First-principles data

1. cubic metallic silver (Ag) [Fm3̄m], C–vacancy complex, vacancies in equilibrium, under 1 bar each of CH4 and H2, if no compound forms: r²SCAN (remark: not checked against measurements; a site further from the vacancy may bind it more) log10 of the carbon solubility (atoms per host atom) at 100 °C -71.8, log10 of the carbon solubility (atoms per host atom) at 400 °C -36.9, log10 of the carbon solubility (atoms per host atom) at 800 °C -20.5